First-principles data

When tetrakis(dimethylamido)hafnium adsorbed on a full inhibitor layer of N,N-dimethylaniline (bound by PhNMe2 → C8H10N* + ½ H2; 1.9 per nm²), less one molecule per cell, on bare Ru(0001) (1.57 nm² cell) is calculated with optB88-vdW//r2SCAN+rVV10 (remark: not checked against measurements), the ΔE_ads for the molecularly adsorbed state (negative = stable) is -1.99 eV.

We ran rev-vdW-DF2//r2SCAN+rVV10 on MoCl5 adsorbed on a full inhibitor layer of dichlorodimethylsilane (bound by SiMe2Cl2 → SiC2H6* + 2 Cl*; 2.0 per nm²) on bare W(110) (1.48 nm² cell) (remark: not checked against measurements; the inhibitors move aside, over an unknown barrier) and found that its ΔE_ads for the molecularly adsorbed state (negative = stable) is -2.16 eV.

When MoCl5 adsorbed on a full inhibitor layer of butyltrihydroxysilane (bound by Si(nBu)(OH)3 + H* → SiC4H11O2* + H2O; 2.8 per nm²), less one molecule per cell, on a-SiO2 slab with 4.1 surface OH per nm² (1.45 nm² cell) is calculated with optB88-vdW//r2SCAN+rVV10 (remark: not checked against measurements; one patch of a glass that a learned potential made; the slab has a lower form), the ΔE_ads for the molecularly adsorbed state (negative = stable) is -1.54 eV.

We ran rev-vdW-DF2//r2SCAN+rVV10 on MoCl5 adsorbed on a full inhibitor layer of (dimethylamino)trimethylsilane (bound by SiMe3(NMe2) + H* → SiC3H9* + C2H7N; 2.0 per nm²) on β-Si3N4(0001) with surface group densities of 6.0 nm⁻² (OH) and 6.0 nm⁻² (NH) (1.50 nm² cell) (remark: not checked against measurements; the slab has a lower form) and found that its ΔE_ads for the molecularly adsorbed state (negative = stable) is -0.36 eV.